Computed values

hybrid DFT (HSE06) gives HgSnPbSe3 (Imm2, orthorhombic) (remark: doubtful: it includes the strain energy of another functional's geometry) an E_form of -0.35 eV/atom.

DFT-PBEsol gives ordered In0.5Ga0.25Al0.25N (Amm2, orthorhombic) (-1% uniaxial strain along [100]) a calculated direct gap E_g,dir of 0.658 eV.

DFT-PBEsol gives Al3Co3W2 (P4mm, tetragonal) (on the lattice of Ti2Co3Al3) a calculated E_gap of 0.00 eV.

BLYP gives Sr2VGeO6 (Fm-3m) (+0.75% shear strain between [001] and [110]) an electronic density of states near the Fermi level (within about 0.2 eV) of 0.405 states/eV per atom, a near-E_F spin polarization of 100 % and a maximum site-projected spin moment of 0.971 Bohr magnetons.